Simulation summary

Crystal; Symmetry; System; Theory; Remark; Specific surface energy [J m⁻²]
Hf2Nb2Mn6GaAl; R3m; (11-23) surface; r2SCAN meta-GGA; -; 2.2
Sb2Se2S; Pnma; (201) surface; r2SCAN+rVV10; -; 0.3
FeNi2Ge3; Pnma; (101) surface; r2SCAN meta-GGA; -; 1.6
InGaGe2Te; Imma; (107) surface; r2SCAN+rVV10; -; 0.8
IrMoO6; P21/c; (101) surface; r2SCAN meta-GGA; -; 0.6
Li3LaAs2; P63mc; (0001) surface; r2SCAN meta-GGA; -; 0.5
Cu2Ge3O8; C2/m; (111) surface; r2SCAN meta-GGA; -; 0.8
Pb2MgIrO6; C2/m; (11-2) surface; r2SCAN meta-GGA; -; 1.0
GeTcO4; P2/c; (110) surface; r2SCAN meta-GGA; -; 1.2
Mg3Be2(CN2)5; C2/m; (010) surface; r2SCAN meta-GGA; -; 0.4
Fe4Rh3Pd; P4/mmm; (001) surface; r2SCAN meta-GGA; -; 2.0
Co4NiRh; P-6; (11-21) surface; r2SCAN meta-GGA; -; 2.4
Co3Se4 (tricobalt tetraselenide); P-31m; (2-1-11) surface; r2SCAN meta-GGA; -; 0.8
TeO3 (tellurium(VI) oxide); C2; (11-1) surface; r2SCAN meta-GGA; may be polar; 0.4
HfTi2Co4Sn2Sb; Imm2; (051) surface; DFT (PBEsol); -; 2.0
Na2Li2Mn2P2S; I4mm; (103) surface; r2SCAN meta-GGA; -; 0.6
Ta2TcC2; P4/nmm; (110) surface; r2SCAN meta-GGA; -; 1.9
NiPd2Ag; P4/mmm; (001) surface; r2SCAN meta-GGA; -; 1.6
YMn2SnSi; I4mm; (105) surface; r2SCAN meta-GGA; -; 1.1
AuI; P42/ncm; (001) surface; r2SCAN meta-GGA; -; 0.0
ordered Mg0.25Zn0.75O; I4/mmm; (001) surface; r2SCAN meta-GGA; -; 0.9
Sr4Tc5O15; P4/m; (111) surface; r2SCAN meta-GGA; -; 1.3
Rb2SCl4; I4/mmm; (100) surface; r2SCAN+rVV10; -; 0.2
Mn2Fe5; P-1; (110) surface; r2SCAN meta-GGA; -; 2.3
CoFe4B12N12Se3S2; C2/m; (001) surface; r2SCAN meta-GGA; -; 0.1
GeSe2S; P-1; (101) surface; r2SCAN meta-GGA; -; 0.1
BiRu2O7; I212121; (010) surface; r2SCAN meta-GGA; perhaps lowered by a distortion; 0.4
ordered ZnSe0.5S0.5; Pna21; (010) surface; r2SCAN meta-GGA; -; 0.4
Ni2TiO4 (nickel orthotitanate); Fd-3m; (310) surface; r2SCAN+U; -; 1.9
MoCo; P21/m; (102) surface; DFT (PBEsol); -; 2.8
CoBr2 (cobalt dibromide); Pnnm; (120) surface; r2SCAN+rVV10; -; 0.3
Be2C (diberyllium carbide); P63mc; (21-30) surface; r2SCAN meta-GGA; -; 2.0